Computed values

Task: estimate the r2SCAN+rVV10 result for an unsupported (210) nanosheet comprising 7 cationic layers of antipolar Pbca-HfO2 (indices in the a, b, c = 10.0, 5.2, 5.0 Å setting, adsorbate-free) (remark: the same calculation in HSE06 missed its lab check; the k-mesh can miss a band edge).
Answer: ionisation energy (from the bulk band edge, face with the higher vacuum level) 6.50 eV and ionisation energy (from the bulk band edge, face with the lower vacuum level) 6.39 eV

Q: What does harmonic transition-state theory on RPBE//rev-vdW-DF2 give for the reaction Al(CH3)2(Cp)* → Al(CH3)2* + (Cp)* on Al/Co-terminated CoAl(110) (remark: a lower path, on which other bonds change too, may exist; further bonds break past the saddle)?
A: The log10 of the backward rate constant in s⁻¹ (300 °C, per site at unit coverages) is 0.6 and the log10 of the reaction probability per collision from the gas (300 °C) is -10.3.